Calculated properties

compound & space group & functional & remark & highest Γ-point phonon frequency [cm⁻¹] \\
\hline
tetragonal Ti-W-Ni compound Ti2WNi & P4/mmm, tetragonal & DFT (r2SCAN) & without LO-TO splitting & 303 \\